Within transition-state theory on r2SCAN+rVV10, tetrakis(dimethylamido)hafnium adsorbed on a full inhibitor layer of butyltrihydroxysilane (bound by Si(nBu)(OH)3 → SiC4H11O3* + ½ H2; 5.4 per nm²), less one molecule per cell, on clean W(110) surface (1.48 nm² cell, gas at 10 Pa) (remark: not checked against measurements; the reference layer relaxed to a lower form; with estimated vibrations) is found to have a log10(equilibrium coverage) of the molecularly adsorbed species at 250 °C, as a fraction of sites and with reactions neglected of -10.2.
Within r2SCAN+rVV10, the reaction [C8H17S]* + Ru(tmm)(CO)3 → [C8H17S]Ru(tmm)(CO)2* + CO (Ru(tmm)(CO)3 = tricarbonyl(trimethylenemethane)ruthenium) at a full inhibitor layer of 1-octanethiol (bound by OctSH → C8H17S* + ½ H2; 5.7 per nm²) on bare Ru(0001) (1.57 nm² cell) (remark: not checked against measurements; from a constrained structure, not a true saddle) is found to have an energy of the transition state with respect to the separated reactants of 3.03 eV and an activation barrier from the adsorbed state of 3.34 eV.
Within rev-vdW-DF2//r2SCAN+rVV10, the reaction Al(iBu)3 → Al(iBu)2* + iBu* (Al(iBu)3 = triisobutylaluminium) at a full inhibitor layer of aniline (bound by aniline → C6H6N* + ½ H2; 5.4 per nm²), less one molecule per cell, on clean Cu(111) surface (1.48 nm² cell) (remark: not checked against measurements; a surface atom is drawn up, over an unknown barrier; from a constrained structure, not a true saddle) is found to have an energy of the transition state with respect to the separated reactants of 1.71 eV, an activation barrier from the adsorbed state of 2.34 eV and a shift of the transition-state energy by the inhibitor, inhibited less uninhibited surface, each at its best site of 2.88 eV.
Tetrakis(dimethylamido)hafnium adsorbed on a full inhibitor layer of (dimethylamino)trimethylsilane (bound by SiMe3(NMe2) → SiC5H14N* + H*; 2.7 per nm²), less one molecule per cell, on clean CoSi2(111) surface with Si-Co-Si trilayer termination (1.10 nm² cell) was studied in rev-vdW-DF2//r2SCAN+rVV10 (remark: not checked against measurements), where its molecular E_ads, negative for exothermic adsorption equals -1.09 eV.
Within transition-state theory on r2SCAN+rVV10, TiI4 adsorbed on a full inhibitor layer of aniline (bound by aniline → C6H6N* + ½ H2; 4.5 per nm²), less one molecule per cell, on clean (100) surface of TiN (1.78 nm² cell) (remark: not checked against measurements; with estimated vibrations) is found to have an Arrhenius activation energy of molecular desorption at 400 °C of 0.58 eV, a log₁₀ of the Arrhenius prefactor for desorption of the intact molecule, in s⁻¹, at 400 °C of 17.4, a log10 of the molecular desorption rate constant in s⁻¹ at 250 °C of 11.8 and a log10 of the molecular desorption rate constant in s⁻¹ at 400 °C of 13.0.
The reaction MoCl5 → MoCl4* + Cl* at a full inhibitor layer of acetylacetone (enol) (bound by Hacac + OH* → C5H7O2* + H2O; 3.0 per nm²) on hydroxylated monoclinic ZrO2(-111), with 4.5 bridging OH per nm² (1.33 nm² cell, gas at 10 Pa) was studied in transition-state theory on rev-vdW-DF2//r2SCAN+rVV10 (remark: not checked against measurements; from a constrained structure, not a true saddle; the adsorbed precursor is ionized, so this holds only at about one per cell; the inhibitors move aside, over an unknown barrier; the top may be a constrained point on the way into the layer; with estimated vibrations), where its base-10 logarithm of the unimolecular rate constant from the adsorbed state in s⁻¹ at 400 °C equals -1.3.
Within RPBE//r2SCAN+rVV10, the reaction Ru(EtCp)2 → Ru(EtCp)* + EtCp* (Ru(EtCp)2 = bis(ethylcyclopentadienyl)ruthenium) on disordered RuO2 adlayer on Ru(0001) with surface OH coverage of 3.8 per nm² (model of native RuOx on Ru) (1.57 nm² cell) (remark: r2SCAN+rVV10 missed its lab check on barriers; a lower path may exist; its electronic state is in doubt; one patch of a glass that a learned potential made; the saddle covers only part of the step) is found to have an activation barrier from the adsorbed state of 2.88 eV and an energy of the transition state with respect to the separated reactants of 3.41 eV.
Within rev-vdW-DF2//r2SCAN+rVV10, tetrakis(dimethylamido)hafnium adsorbed on a full inhibitor layer of (3-aminopropyl)triethoxysilane (bound by APTES → SiC9H22NO3* + H*; 1.7 per nm²) on a-Si3N4 slab terminated by NH2 (4.3 nm⁻²) and NH (4.3 nm⁻²) (1.16 nm² cell) (remark: not checked against measurements; one patch of a glass that a learned potential made; the reference layer relaxed to a lower form; the slab has a lower form) is found to have a molecular E_ads, negative for exothermic adsorption of -0.79 eV.
The reaction O-[C5H10F3Si]* + Hf(NMe2)4 → O-Hf(NMe2)3* + [C5H10F3Si]NMe2 (Hf(NMe2)4 = tetrakis(dimethylamido)hafnium) at a full inhibitor layer of (dimethylamino)dimethyl(3,3,3-trifluoropropyl)silane (bound by SiMe2(C2H4CF3)(NMe2) + H* → SiC5H10F3* + C2H7N; 1.7 per nm²), less one molecule per cell, on OH-terminated amorphous HfO2 (6.7 OH nm⁻²) (1.19 nm² cell, gas at 10 Pa) was studied in transition-state theory on HSE06-D3(BJ)//r2SCAN+rVV10 (remark: not checked against measurements; an unconfirmed saddle; one patch of a glass that a learned potential made; with estimated vibrations), where its base-10 logarithm of the unimolecular rate constant from the adsorbed state in s⁻¹ at 250 °C equals -7.4.
The reaction Ge-H* + PH2(tBu) → Ge-PH2* + isobutane (PH2(tBu) = (tert-butyl)phosphine) on H-covered Si0.5Ge0.5(100)-(2×1) in which both atoms of every dimer carry one H each (1.22 nm² cell, gas at 10 Pa) was studied in transition-state theory on HSE06-D3(BJ)//r2SCAN+rVV10 (remark: r2SCAN+rVV10 missed its lab check on sticking probabilities; a lower path may exist; a structure isn't fully relaxed; one random arrangement of the alloy; with estimated vibrations), where its base-10 logarithm of the unimolecular rate constant from the adsorbed state in s⁻¹ at 250 °C equals -16.5.
Within r2SCAN+rVV10, the reaction [C4H10O3P]* + Ru(tmm)(CO)3 → [C4H10O3P]Ru(tmm)(CO)2* + CO (Ru(tmm)(CO)3 = tricarbonyl(trimethylenemethane)ruthenium) at a full inhibitor layer of butylphosphonic acid (bound by BuPO3H2 + OH* → PC4H10O3* + H2O; 3.4 per nm²), less one molecule per cell, on amorphous MoO3 with 4.1 OH per nm² (a model of molybdenum's native oxide) (1.46 nm² cell) (remark: not checked against measurements; its electronic state is in doubt; may be too low, as electrons probably enter the slab's coarsely sampled conduction band; one patch of a glass that a learned potential made; the reference layer relaxed to a lower form) is found to have a reaction energy from the separated reactants to the adsorbed products of 0.74 eV and a reaction energy from the separated reactants to the separated products of 0.96 eV.
Within transition-state theory on optB88-vdW//r2SCAN+rVV10, the reaction O-H* + Y(MeCp)3 → O-Y(MeCp)2* + MeCpH (Y(MeCp)3 = tris(methylcyclopentadienyl)yttrium) on OH-terminated amorphous SiO2 (4.1 OH nm⁻²) (1.45 nm² cell, gas at 10 Pa) (remark: not checked against measurements; one patch of a glass that a learned potential made; the slab has a lower form) is found to have an Ea,des of the gaseous product at 250 °C (Arrhenius) of 0.92 eV and a log10 of the desorption rate constant of the gaseous product in s⁻¹ at 250 °C of 8.8.